| Crystal | Symmetry | Theory | Shear modulus [GPa] | Young's modulus [GPa] | Poisson ratio | Density [g/cm³] | Hydrostatic bulk modulus [GPa] | Universal anisotropy index |
|---|---|---|---|---|---|---|---|---|
| orthorhombic BaAgInGa2 | Imm2, #44 | r2SCAN | 27.2 | 69.4 | 0.28 | 6.74 | 51.2 | 0.41 |
| CaLa2Sn2 | P4/mbm | r2SCAN | 37.2 | 89.8 | 0.21 | 5.63 | 51.3 | 0.19 |
| tetragonal NbSiP | P4/nmm, #129 | r2SCAN | 95.0 | 241 | 0.27 | 5.54 | 174 | 1.3 |
| monoclinic Sc2Pt3Zn2 | C2/m, #12 | r2SCAN | 39.2 | 106 | 0.35 | 11.4 | 112 | 1.7 |
| Ba5MgAg2 | I4/mcm | r2SCAN | 6.6 | 17.4 | 0.32 | 4.33 | 16.1 | 0.56 |
| monoclinic Ag2NiF8 | P2_1/c, #14 | r2SCAN+U | 19.6 | 50.0 | 0.27 | 4.89 | 34.7 | 2.5 |
| Gd2Ti4O11 | C2/c | r2SCAN | 68.7 | 179 | 0.31 | 5.61 | 148 | 0.52 |
| tetragonal Pd8Ge | I4/mmm, #139 | r2SCAN | 29.8 | 84.8 | 0.42 | 11.5 | 183 | 7.5 |